Compound; Space group; Case; Theory; Result
SiGe; P-3m1; +1.2% uniaxial strain along [0001]; GFN1-xTB (tight binding); "E(ε) − E(0) 1.401 meV/atom; uniaxial stress σ (positive in tension) 1.599 GPa"
Y3ScB8; P6/mmm; -; DFT (PBEsol); E_form -0.7 eV per atom